Calculated properties

According to ωB97X-D3(BJ), the transition state of the gas-phase ligand exchange TiCpCl3 + AlCl3 → TiCl4 + AlCpCl2 (S = 0 pathway) has an imag. freq. (abs. value) of 74 cm-1, a r(H–Al) for the extra bond linking the two reactants of 2.18 Å, a Mayer bond index of the additional H–Al bond joining the two reactants of 0.13 and a sum of Hirshfeld atomic charges Σq over the fragment from reactant 1 of 0.17 e. At the ωB97X-D3(BJ) level, the transition state of the gas-phase protolysis TaH(NH2)2Cp2 + NH3 → Ta(NH2)3Cp2 + H2 (singlet path) shows an imag. freq. (abs. value) of 1150 cm-1, a r(Ta–H) for the extra bond linking the two reactants of 2.04 Å, a Mayer bond index of the additional Ta–H bond joining the two reactants of 0.21 and a sum of Hirshfeld atomic charges Σq over the fragment from reactant 1 of 0.03 e. At the ωB97X-D3(BJ) level, the transition state of the gas-phase abstraction Rh(C2H4)2(acac) + Cl → Rh(CH3C(O)CHC(CH2)O)(C2H4)2 + HCl (doublet path; acac: acetylacetonate) shows an imag. freq. (abs. value) of 1044 cm-1, a r(C–Cl) for the extra bond linking the two reactants of 2.83 Å, a Mayer bond index of the additional C–Cl bond joining the two reactants of 0.12, a sum of Hirshfeld atomic charges Σq over the fragment from reactant 1 of 0.19 e and a net spin population on the first reactant fragment of 0.57. At the ωB97X-D3(BJ) level, the transition state of the gas-phase protolysis NiCp2 + CH3C(O)OH → Ni(CH3C(O)O)Cp + CpH (reaction path with spin multiplicity 3) shows an imag. freq. (abs. value) of 1372 cm-1, a sum of Hirshfeld atomic charges Σq over the fragment from reactant 1 of 0.12 e and a net spin population on the first reactant fragment of 1.94.